With WC, we obtain for PtAs₂O₆ (space group P-31m, #162) a density of states within about 0.2 eV of the Fermi energy of 0.341 states/eV per atom.